Computed values

Q: What does ωB97M-V with measured sublimation enthalpies give for the reaction Mo(acac)3(g) + 15/2 CH3CH(CH3)OH(g) → Mo(s) + 15/2 CH3C(CH3)O(g) + 2 CH3CHO(g) + 4 CO(g) + 7 CH4(g) (acac: acetylacetonate) (remark: this method missed its lab check)?
A: The reaction enthalpy at 298 K is 3.34 eV.

Task: estimate the rev-vdW-DF2 result for the dissociation of adsorbed IrH(CO)3 into adsorbed Ir(CO)3 and H on the Al/Ir-terminated IrAl(110) surface (remark: this method missed its lab check).
Answer: activation barrier from the adsorbed reactant 0.05 eV

Q: What does scalar-relativistic ωB97M-V give for a neutral Nb atom interacting with a neutral Ru atom in vacuum (lowest electronic state obtained, classical binary collision, repulsive part of the potential only, energy in the centre-of-mass frame) (remark: not checked against measurements)?
A: The momentum-transfer cross section (at 100 eV) is 4.34 Å², the momentum-transfer cross section (at 300 eV) is 2.96 Å², the momentum-transfer cross section (at 1000 eV) is 1.75 Å² and the momentum-transfer cross section (at 3000 eV) is 0.929 Å².

Task: estimate the HSE06 on r²SCAN geometries result for an O vacancy (charge +1; the missing O was bonded to 1 Ga and 2 Zn; nearest metals Ga at 1.6 Å, Zn at 1.6 Å, Zn at 2.5 Å, Ga at 3.3 Å and Ga at 3.3 Å) in amorphous gallium zinc oxide with an atomic Ga:Zn ratio of 1:1 (remark: not checked against measurements; a learned potential made the glass; this form is never the stable one in HSE06).
Answer: standard deviation of the whole ESR pattern from In, Ga and H hyperfine splittings 53.9 mT, standard deviation of the whole ESR pattern from In, Ga and H hyperfine splittings (without the nucleus that adds most) 2.6 mT and participation ratio of the spin (as a share of a cell of about 160 atoms) 0.041

Q: What does HSEsol give for the Sn-vacancy pair (SnIn–VIn) in ZnGaInO4 in P2/m, monoclinic (ordered cations, ground-state configuration in each charge state) (remark: not checked against measurements)?
A: The relaxation volume (charge -2, Fermi level at the valence band top) is -1.4 Å³, the relaxation volume (charge -2, Fermi level at the conduction band bottom) is -8.7 Å³, the slope of the formation energy with tensile biaxial strain in the (001) plane (charge -2, Fermi level at the valence band top) is 21 meV/% and the slope of the formation energy with tensile strain under uniaxial stress along [100] (charge -2, Fermi level at the valence band top) is 12 meV/%.

Q: What does transition-state theory on ωB97M-V//r²SCAN+rVV10 give for the reaction O-H* + Ta(NMe2)5 → O-Ta(NMe2)4* + HNMe2 (Ta(NMe2)5 = pentakis(dimethylamido)tantalum) at a full inhibitor layer of acetic acid (bound by AcOH + OH* → C2H3O2* + H2O; 0.7 per nm²) on methylated amorphous SiO2 with 2.8 × 10¹⁴ Si-CH3/cm² and 1.4 × 10¹⁴ OH/cm² (SiOCH model) (1.45 nm² periodic slab, gas held at 10 Pa) (remark: not checked against measurements; one patch of a glass that a learned potential made; the slab may have a lower form; with estimated vibrations)?
A: The log10 of the net rate per site in s⁻¹, ignoring competing reactions (150 °C) is -5.3, the log10 of the net rate per site in s⁻¹, ignoring competing reactions (250 °C) is -4.7 and the log10 of the net rate per site in s⁻¹, ignoring competing reactions (350 °C) is -4.2.

Task: estimate the HSE06//r²SCAN+rVV10 result for bare buckled-dimer Ge(100), p(2×2) cell, following bromine adsorption to 3.1 × 10¹⁴ cm⁻² (1.28 nm² surface cell) (remark: r2SCAN+rVV10 missed its lab check on level shifts).
Answer: highest occupied level of the slab's upper half (relative to vacuum) -5.92 eV and lowest unoccupied level of the slab's upper half (relative to vacuum) -4.83 eV

Q: What does PBEsol (partly with r²SCAN force constants) + T-matrix and Boltzmann transport give for a Gd-on-Mg substitution (GdMg) in rock-salt MgO (1×10²⁰ cm⁻³ of defects in the +1 charge state, neglecting phonon-carrier scattering) (remark: the same calculation in r2SCAN missed its lab check on dopants that give free carriers; the defect's scattering is probably a little low)?
A: The lattice thermal conductivity at 300 K (free paths limited by boundaries to 20 nm) is 15.7 W/(m K), the lattice thermal conductivity at 300 K (free paths limited by boundaries to 100 nm) is 23.0 W/(m K) and the lattice thermal conductivity at 300 K (free paths limited by boundaries to 1000 nm) is 29.1 W/(m K).

Q: What does DFT (LDA) give for polar orthorhombic (Pca21) HfO2 with In on 6.25% of the cation sites and compensating vacancies on 1.56% of the O sites (zero stress, single Hf30In2O63 SQS, homogeneous polarization switching via the tetragonal phase) (remark: not checked against measurements)?
A: The switching barrier is 59.0 meV per formula unit, the energy of the reversed state relative to the start, with the dopants left in place is -0.8 meV per formula unit and the spontaneous polarization (half the charge switched along c) is 52.7 μC/cm².

Task: estimate the HISS result for a Ge dangling bond (backed by two Ge and one O) with P in place of the Ge near the interface of HfO2 on Ge(001) (bottom interface Ge(001)/HfO2, no. 2, 0.3 Å on the Ge side) (remark: one site in one model; shallow levels aren't counted).
Answer: stable charge across the gap of Ge 0.00 e

Task: estimate the scalar-relativistic r²SCAN result for an isolated pair of neutral Rh and Au atoms (lowest electronic state found).
Answer: energy of the next electron configuration found above the lowest (1.5 Å apart) 0.34 eV, energy of the next electron configuration found above the lowest (1.6 Å apart) 0.33 eV, energy of the next electron configuration found above the lowest (1.8 Å apart) 0.22 eV, energy of the next electron configuration found above the lowest (2 Å apart) 0.08 eV, energy of the next electron configuration found above the lowest (2.2 Å apart) 0.06 eV and energy of the next electron configuration found above the lowest (2.4 Å apart) 0.10 eV

Q: What does RPBE give for the Σ13(431)[-111] STGB in bcc Nb (remark: the same calculation in r2SCAN missed its lab check; may depend on the cell's size)?
A: The grain boundary energy is 1.014 J/m².

Q: What does r²SCAN + T-matrix and Boltzmann transport give for Ge at a substitutional site (GeC) in cubic diamond (C) (electrically neutral) (remark: this method missed its lab check; rough, as it's largely extrapolated to long waves)?
A: The lattice thermal conductivity at 300 K (1e21 defects/cm³) is 170 W/(m K).

Q: What does transition-state theory on optB88-vdW//r²SCAN+rVV10 give for tricarbonyl(2,3-dimethylbutadiene)ruthenium adsorbed on a full inhibitor layer of acetic acid (bound by AcOH → C2H3O2* + ½ H2; 6.7 per nm²), less one molecule per cell, on Cu(111) (clean surface) (1.48 nm² supercell) (remark: not checked against measurements; the inhibitors move aside, over an unknown barrier; with estimated vibrations)?
A: The log10 of the rate constant of molecular desorption in s⁻¹ (150 °C) is 10.4, the log10 of the rate constant of molecular desorption in s⁻¹ (250 °C) is 12.0 and the log10 of the rate constant of molecular desorption in s⁻¹ (350 °C) is 13.0.

Q: What does ωB97M-V/SMD//B3LYP-D4 give for the second intermediate in the aqueous cleavage of the Si-O bond of Si(OSiH3)2(OH)-OSiH3 (a cluster model of SiO2) by NH2OH (by its O) (3 further explicit waters, etchant at 1 mol/L, associative path; at this point: adduct)?
A: The Si-O Wiberg bond order (bond to the leaving group) is 0.41, the intrinsic atomic orbital charge on the central Si is 1.86 e and the intrinsic atomic orbital charge on the leaving O is -0.84 e.

Task: estimate the rev-vdW-DF2 result for the band of the Hf-O stretch of O bonded to Hf and Si (mixed with the motion of the slab's own bonds; one mode per cell) at the reacting site after the step O-H* + Hf(NEtMe)4 → O-Hf(NEtMe)3* + HNEtMe on (OH + H)/Si(100)-(2×1) with one pair on every dimer and all pairs oriented alike along the row (cell area 1.2 nm²) (remark: the product may have lower forms).
Answer: mean length of the stretching bonds 1.970 Å

Q: What does DD-PBE0 on HSE06 geometries give for C on Al's site in α-Al2O3 in R-3c (charge +3, spin 1, about C1 symmetry, nucleus: O with 4 Al at 1.87 to 2.06 Å, 2.44 Å from the atom with the most spin)?
A: The isotropic ¹⁷O hyperfine coupling a is -12.2 MHz, the axial ¹⁷O hyperfine coupling b (A∥ = a + 2b) is -12.3 MHz and the net spin on the atom (in its Voronoi cell) is 0.138 electrons.

Task: estimate the r²SCAN + T-matrix and Boltzmann transport result for a S-on-O substitution (SO) in cubic In2O3 (1 × 10²⁰ neutral defects per cubic centimeter) (remark: this method missed its lab check).
Answer: lattice thermal conductivity at 300 K (free paths limited by boundaries to 20 nm) 3.51 W/(m K), lattice thermal conductivity at 300 K (free paths limited by boundaries to 100 nm) 5.73 W/(m K) and lattice thermal conductivity at 300 K (free paths limited by boundaries to 1000 nm) 9.62 W/(m K)

Q: What does harmonic transition-state theory on RPBE//rev-vdW-DF2 give for the surface reaction RuHCl(CO)3(ads) + H(ads) → RuCl(CO)3(ads) + H2(ads) on Ru(0001) (remark: a ligand is bound by another atom than usual; only an estimate, as no saddle converged)?
A: The log10 of the forward rate constant in s⁻¹ (200 °C, per site at unit coverages) is 7.0, the log10 of the forward rate constant in s⁻¹ (300 °C, per site at unit coverages) is 8.5 and the log10 of the forward rate constant in s⁻¹ (400 °C, per site at unit coverages) is 9.5.

Task: estimate the B2GP-PLYP-D3(BJ)//ωB97X-D3(BJ) result for the gas-phase dissociation Mg(iPr-amd)2 → Mg(iPr-amd) + iPr-amd (iPr-amd: N,N'-diisopropylacetamidinato) (remark: not checked against measurements).
Answer: bond dissociation energy at 0 K 4.74 eV

Task: estimate the HSE06 on r²SCAN geometries result for a Ga atom (bonded to 4 O and 1 H; to 5 O without the defect; 1.81 Å from the defect) at an O vacancy holding two H (charge 0; as two H on metals; the missing O was bonded to 3 Ga; nearest metals Ga at 1.8 Å, Ga at 1.8 Å, Ga at 2.5 Å, Ga at 3.1 Å and Ga at 3.5 Å) in amorphous Ga2O3 (a-Ga2O3) (remark: such values missed their lab check; a learned potential made the glass).
Answer: quadrupole coupling C_Q of ⁷¹Ga -16.5 MHz

Q: What does scalar-relativistic LDA give for an isolated system of two neutral rhenium atoms (ΔE = E_pair − ΣE_atom, lowest electronic state identified) (remark: not checked against measurements; lacks spin-orbit coupling, which matters here)?
A: The interaction energy (1.1 Å apart) is 161.2 eV, the interaction energy (1.2 Å apart) is 94.53 eV, the interaction energy (1.3 Å apart) is 53.69 eV, the interaction energy (1.4 Å apart) is 28.57 eV, the interaction energy (1.5 Å apart) is 13.30 eV and the interaction energy (1.6 Å apart) is 4.196 eV.

Q: What does DD-RSH-CAM give for a Mn-on-Zr substitution (MnZr) in t-ZrO2?
A: The distance from the Mn atom to its nearest neighbour, O (charge +2) is 1.70 Å, the displacement of the Mn atom from the lattice site (charge +2) is 0.53 Å, the distance from the Mn atom to its nearest neighbour, O (charge 0) is 1.86 Å, the displacement of the Mn atom from the lattice site (charge 0) is 0.40 Å, the distance from the Mn atom to its nearest neighbour, O (charge -1) is 1.90 Å and the displacement of the Mn atom from the lattice site (charge -1) is 0.31 Å.

Task: estimate the rev-vdW-DF2 result for the band of the Si-N stretch of NH bonded to Al and Si (mixed with the skeletal bend at Si bonded to three C and N; bend of NH bonded to three Al; one mode per cell) at the reacting site after the step N-H* + SiMe3(NMe2) → N-SiMe3* + HNMe2 on AlN(10-10), with one NH2 on each top Al and one H on each top N (0.9 nm² cell) (remark: the product may have lower forms).
Answer: harmonic wavenumber 901 cm-1